Calculated properties

According to MS-B86bl, Ca5PdAg4 [P4/mmm] has a calculated band gap of 0.00 eV. At the HLE16 level, barium orthogermanate (Ba2GeO4) [Ama2] shows a calculated band gap of 5.28 eV. At the r²SCAN level, Pb4CdS5 [I4/mmm] shows a calculated band gap of 0.88 eV. At the HSE06@PBE level, a freestanding sheet of HfS6Sn2 (under an in-plane biaxial strain of +1.2%) shows a calculated band gap of 1.93 eV. At the PBEsol level, Br6FeNaRb2 [Fm-3m] (remark: not the ground state; doubtful) shows a calculated band gap of 0.33 eV. At the SCAN+rVV10 level, Hf4Se3Te [C2] (under biaxial strain of -1.6% in the (010) plane) shows a calculated band gap of 0.00 eV. At the r2SCAN0 level, GaIn6N7 [R3] shows a calculated band gap of 1.67 eV. According to r²SCAN, Al3Co2PdZr3 [P-62m] has a calculated band gap of 0.00 eV. According to HSE06, KAgC2N2 [R-3m] (-3% uniaxial strain along [1-100], other dimensions held) has a calculated band gap of 4.54 eV. At the r²SCAN level, CCr2Mo [Cmcm] (-1.5% axial strain in the [100] direction) shows a calculated band gap of 0.00 eV. At the PBEsol level, Cl6MnNi [P-31m] shows a calculated band gap of 0.64 eV. At the LMBJ level, BaCa2FGaO4 [I4/mcm] (under biaxial strain of -3% in the (001) plane) shows a calculated band gap of 6.38 eV. At the r²SCAN level, AgAl4NiRu2 [P4mm] shows a calculated band gap of 0.00 eV. According to r²SCAN, lead selenide (PbSe) [I-43m] has a calculated band gap of 2.39 eV. When PbSe (halite, Fm-3m) is measured, the band gap is 0.27 eV. According to HSE06+D3(BJ), C6H4ClNO [P21] (under biaxial strain of -2% in the (100) plane) has a calculated band gap of 2.03 eV. According to HSE06+D3(BJ), C12H8Br2AuN4 [P-1] (under 10 GPa) has a calculated band gap of 0.00 eV. According to r2SCAN+D3(BJ), C4H8N2O2Te [P-1] has a calculated band gap of 2.17 eV. According to HSE06, N2Na2Ti [P-3m1] has a calculated band gap of 0.00 eV. At the HLE17 level, NbS2Se4V2 [P3m1] (FM spin arrangement) shows a calculated band gap of 0.00 eV. At the HSE06+D3(BJ) level, SeTeZr [P1] (remark: doubtful) shows a calculated band gap of 0.21 eV. At the HSE12s level, CsRb3Zn2Sn2 [Pm] shows a calculated band gap of 0.79 eV. At the WC level, Au3Pt4Si [P4/mmm] (under 9 GPa) shows a calculated band gap of 0.00 eV. At the PBEsol level, Cr3Ge2V3 [Pmm2] shows a calculated band gap of 0.00 eV. At the HISS level, Pt7Rh2 [P-31m] shows a calculated band gap of 0.00 eV. According to PBEsol, GeLi2S4Sn [Cm] (under biaxial strain of -1% in the (100) plane) has a calculated band gap of 1.74 eV. According to HSE12s, Mg5Zn [Pmma] has a calculated band gap of 0.00 eV. At the HSE06 level, NaO8P3 [C2/m] (-3% axial strain in the [001] direction) shows a calculated band gap of 6.81 eV. At the HSE06 level, Ge3N8Si3 [R3] (+1.5% biaxial strain in (0001), no Poisson relaxation) shows a calculated band gap of 4.21 eV. According to PBEsol, Al4GeRu6Si [C2/m] (-1% axial strain in the [100] direction) has a calculated band gap of 0.00 eV. At the LDA level, AlCoMnPt [F-43m] (under biaxial strain of +1% in the (110) plane) shows a calculated band gap of 0.00 eV. At the M11 level, Pb3SSe3Zn [Amm2] (under 1.5 GPa) shows a calculated band gap of 5.04 eV. At the HSE06 level, InSb2Zn2 [I4/mmm] (+2.4% biaxial strain in (110), no Poisson relaxation) shows a calculated band gap of 0.00 eV.